Calculated properties

According to r2SCAN+rVV10//rev-vdW-DF2, the reaction TiCpCl3(g) + 7/2 SiH3N(CH3)2(g) → TiSi2(s) + CpH(g) + 7/2 CH3NCH2(g) + 3/2 SiCl2(g) + 13/2 H2(g) (remark: this method missed its lab check, putting depositions too far uphill) has an electronic reaction energy of 9.01 eV, a reaction free energy with each gas at 1 bar (200 °C) of 3.25 eV, a reaction free energy with each gas at 1 bar (300 °C) of 2.23 eV and a reaction free energy with each gas at 1 bar (400 °C) of 1.20 eV.